amorphous Zn27.6W7.6Sn4.8O60; r2SCAN+rVV10 (remark: a learned potential made the glass); harmonic heat capacity (500 K): 0.473 J/(g K); harmonic heat capacity (600 K): 0.488 J/(g K)
amorphous germanium-antimony-selenium-sulfur (10 at.% Ge, 28 at.% Sb, 42 at.% Se and 20 at.% S); r2SCAN+rVV10 (remark: a learned potential made the glass); harmonic heat capacity (500 K): 0.302 J/(g K); harmonic heat capacity (600 K): 0.304 J/(g K)
amorphous germanium-antimony-tellurium (34 at.% Ge, 31 at.% Sb and 35 at.% Te); r2SCAN+rVV10 (remark: a learned potential made the glass); harmonic heat capacity (500 K): 0.230 J/(g K); harmonic heat capacity (600 K): 0.231 J/(g K)
amorphous Al30Hf6.1Ta1.9O62; r2SCAN+rVV10 (remark: a learned potential made the glass); harmonic heat capacity (500 K): 0.652 J/(g K); harmonic heat capacity (600 K): 0.684 J/(g K)
amorphous indium-germanium-tellurium (12 at.% In, 38 at.% Ge and 50 at.% Te); r2SCAN+rVV10 (remark: a learned potential made the glass); harmonic heat capacity (500 K): 0.235 J/(g K); harmonic heat capacity (600 K): 0.235 J/(g K)
amorphous Ti3Si2; r2SCAN (remark: a learned potential made the glass); harmonic heat capacity (500 K): 0.593 J/(g K); harmonic heat capacity (600 K): 0.603 J/(g K)
amorphous ITO (In:Sn = 92:8); r2SCAN+rVV10 (remark: a learned potential made the glass); harmonic heat capacity (100 K): 0.163 J/(g K); harmonic heat capacity (150 K): 0.237 J/(g K); harmonic heat capacity (200 K): 0.292 J/(g K); harmonic heat capacity (250 K): 0.332 J/(g K); harmonic heat capacity (300 K): 0.360 J/(g K); harmonic heat capacity (400 K): 0.395 J/(g K)
amorphous Co35Fe30P23Si12; r2SCAN (remark: a learned potential made the glass); harmonic heat capacity (100 K): 0.239 J/(g K); harmonic heat capacity (150 K): 0.341 J/(g K); harmonic heat capacity (200 K): 0.401 J/(g K); harmonic heat capacity (250 K): 0.437 J/(g K); harmonic heat capacity (300 K): 0.460 J/(g K); harmonic heat capacity (400 K): 0.485 J/(g K)
amorphous Y29Zr6.5Si2.7O61.8; r2SCAN+rVV10 (remark: a learned potential made the glass); harmonic heat capacity (500 K): 0.533 J/(g K); harmonic heat capacity (600 K): 0.549 J/(g K)
amorphous cobalt-tungsten-boron (81 at.% Co, 5 at.% W and 14 at.% B); r2SCAN (remark: a learned potential made the glass); harmonic heat capacity (100 K): 0.209 J/(g K); harmonic heat capacity (150 K): 0.287 J/(g K); harmonic heat capacity (200 K): 0.332 J/(g K); harmonic heat capacity (250 K): 0.360 J/(g K); harmonic heat capacity (300 K): 0.377 J/(g K); harmonic heat capacity (400 K): 0.397 J/(g K)
amorphous cobalt-gallium-boron (70 at.% Co, 5 at.% Ga and 25 at.% B); r2SCAN (remark: a learned potential made the glass); harmonic heat capacity (100 K): 0.219 J/(g K); harmonic heat capacity (150 K): 0.317 J/(g K); harmonic heat capacity (200 K): 0.378 J/(g K); harmonic heat capacity (250 K): 0.418 J/(g K); harmonic heat capacity (300 K): 0.444 J/(g K); harmonic heat capacity (400 K): 0.475 J/(g K)
amorphous Si61B39 oxide; r2SCAN+rVV10 (remark: a learned potential made the glass); harmonic heat capacity (100 K): 0.291 J/(g K); harmonic heat capacity (150 K): 0.440 J/(g K); harmonic heat capacity (200 K): 0.570 J/(g K); harmonic heat capacity (250 K): 0.682 J/(g K); harmonic heat capacity (300 K): 0.779 J/(g K); harmonic heat capacity (400 K): 0.934 J/(g K)
amorphous cobalt-boron (66 at.% Co and 34 at.% B); r2SCAN (remark: a learned potential made the glass); harmonic heat capacity (500 K): 0.539 J/(g K); harmonic heat capacity (600 K): 0.552 J/(g K)
amorphous Si20.9Ca18.6O60.5; r2SCAN+rVV10 (remark: a learned potential made the glass); harmonic heat capacity (500 K): 0.905 J/(g K); harmonic heat capacity (600 K): 0.950 J/(g K)
amorphous Hf13.9Si12.8Al8O65.3; r2SCAN+rVV10 (remark: a learned potential made the glass); harmonic heat capacity (100 K): 0.154 J/(g K); harmonic heat capacity (150 K): 0.238 J/(g K); harmonic heat capacity (200 K): 0.308 J/(g K); harmonic heat capacity (250 K): 0.364 J/(g K); harmonic heat capacity (300 K): 0.408 J/(g K); harmonic heat capacity (400 K): 0.470 J/(g K)
amorphous As44Ga20Se36; r2SCAN+rVV10 (remark: a learned potential made the glass); harmonic heat capacity (500 K): 0.324 J/(g K); harmonic heat capacity (600 K): 0.326 J/(g K)